Calculated properties

Task: estimate the r2SCAN result for tetragonal Cs4RbAu5 [I4/m].
Answer: ρ 5.68 g cm⁻³, energy relative to competing phases 62 meV per atom and cohesive energy Ec 2.35 eV per atom

Q: What does r2SCAN give for tetragonal W7Ge3 [P4/nmm]?
A: The ρ is 16.15 g cm⁻³, the energy relative to competing phases is 68 meV per atom, the cohesive energy Ec is 6.67 eV per atom and the D(EF) is 0.21 per eV per atom.

Q: What does r2SCAN give for monoclinic CuBe2P2N5 [C2]?
A: The bulk elastic modulus is 216 GPa.

Q: What does r2SCAN give for cubic Laves phase YCo2 [Fd-3m]?
A: The magnetic moment per atom is 0.67 μ_B/atom.
As measured, YCo2 (amorphous) has a saturation moment per atom of 1.07 μB (per Co atom, extrapolated to 0 K).

Task: estimate the r2SCAN+rVV10 result for tetragonal Dy2Pd3Sb4 [P4bm] (NSP calculation).
Answer: ρ 9.48 g cm⁻³ and D(EF) 0.39 per eV per atom

Task: estimate the r2SCAN result for rhombohedral Zr3NbC4 [R-3m].
Answer: magnetic moment per atom 0.00 μ_B/atom

Q: What does r2SCAN+rVV10 give for orthorhombic HfSn3O5 [Pcca]?
A: The magnetic moment per atom is 0.00 μ_B/atom.

Task: estimate the r2SCAN+rVV10 result for orthorhombic FeS [Cmc21].
Answer: bulk elastic modulus 95 GPa
In the lab, FeS (troilite, P-62c) shows a bulk modulus of 82 GPa (single crystal, diamond-anvil XRD).

Q: What does r2SCAN+rVV10 give for RuAu3P3 [P-1]?
A: The magnetic moment per atom is 0.00 μ_B/atom.

Task: estimate the r2SCAN result for tetragonal Li2Ba2O3 [I4/mmm].
Answer: rigidity modulus 33 GPa and modulus of elasticity 78 GPa

Q: What does r2SCAN+U+rVV10 give for orthorhombic AgNO3 [Cmcm] (NSP calculation)?
A: The calculated minimum direct energy gap is 2.05 eV.

Q: What does r2SCAN give for triclinic Li3CoFeS4 [P1]?
A: The magnetic moment per atom is 0.22 μ_B/atom.

Task: estimate the r2SCAN result for monoclinic CsPdF4 [C2/c].
Answer: largest site-resolved magnetic moment 0.45 μ_B, magnetization 0.00 T and FM stabilisation energy against the most favourable competing order -36 meV per magnetic atom

Q: What does r2SCAN+rVV10 give for triclinic CoSc2VN4 [P-1]?
A: The volume is 10.9 Å³ per atom.

Q: What does r2SCAN give for the (010) surface plane of orthorhombic CsFeMoO5 [Pna21]?
A: The surface energy per unit area is 0.37 J/m^2.

Q: What does r2SCAN give for Ba4Au2BiSb [P4/mmm]?
A: The ion-clamped dielectric constant (r²SCAN) is 16.38.